Computed values

Crystal; Space group; Method; Theoretical band-gap energy [eV]
BaCuAmS3; Cmcm; HSE06; 1.17
Mg(H2PO4)2·2H2O; P21/c; GW (G0W0@r²SCAN); 9.57
C8H16Mn3N6O16; P-1; HSE06; 3.70
ZrNiAs; P6_3/mmc; r²SCAN; 0.00